Calculated properties

Compound & Method & Lowest singlet exciton energy (minimum HSE06 direct gap minus exciton binding energy) [eV] \\
\hline
cubic double perovskite Ba₂YTaO₆ & derived from HSE06 and from the Bethe-Salpeter equation (on r²SCAN's bands) & 4.30 \\